Simulation summary

crystal  symmetry  functional  electron effective mass [electron masses]
Br12Cs4Sn3Sr  Im-3m  r2SCAN+rVV10  0.30